Within VASP (PBEsol), H in Ir containing 10 ppm Ti at 500 °C and +1.2 GPa (remark: positive pressure is hydrostatic tension) is found to have a migration barrier of 0.504 eV, a trap's binding energy of 0.122 eV, a log10 of the apparent D in m²/s of -9.813 and a log10 of the apparent Sieverts' constant in mol/(m³ Pa^½) of -5.41.

H in Rh containing 10 ppm Ir at 175 °C and −1.5 GPa was studied in our DFT code (LDA) (remark: positive pressure is hydrostatic tension), where its migration barrier equals 0.568 eV, its trap's binding energy equals -0.00814 eV, its log10 of the apparent D in m²/s equals -12.71 and its log10 of the apparent Sieverts' constant in mol/(m³ Pa^½) equals -0.181.

Within VASP (PBEsol), H in Al–2000 ppm Y at 150 °C is found to have a migration barrier of 0.170 eV, a trap's binding energy of 0.285 eV, a log10 of the apparent D in m²/s of -10.07 and a log10 of the apparent Sieverts' constant in mol/(m³ Pa^½) of -6.30.

Within our DFT code (LDA), H in Mo–100 ppm Rh at 100 °C is found to have a migration barrier of 0.117 eV, a trap's binding energy of 0.271 eV, a log10 of the apparent D in m²/s of -8.986 and a log10 of the apparent Sieverts' constant in mol/(m³ Pa^½) of -5.09.

H in Cu–500 ppm Ti at 280 °C was studied in our DFT code (LDA), where its migration barrier equals 0.406 eV, its trap's binding energy equals 0.118 eV and its log10 of the apparent D in m²/s equals -9.990.

H in vacancy-containing W (c_vac = 30 ppm, T = 500 °C) was studied in VASP (PBEsol), where its migration barrier equals 0.151 eV, its trap's binding energy equals 1.34 eV, its log10 of the apparent D in m²/s equals -12.90 and its log10 of the apparent Sieverts' constant in mol/(m³ Pa^½) equals -1.06.

Within our DFT code (LDA), H in Mo containing 50 ppm Ti at 141 °C and −1.5 GPa (remark: positive pressure is hydrostatic tension) is found to have a migration barrier of 0.118 eV, a trap's binding energy of 0.217 eV, a log10 of the apparent D in m²/s of -8.643 and a log10 of the permeability in mol/(m s Pa^½) of -13.71.

Within GGA-PBE, H in W–8 ppm Nb at 280 °C is found to have a migration barrier of 0.159 eV and a trap's binding energy of 0.157 eV.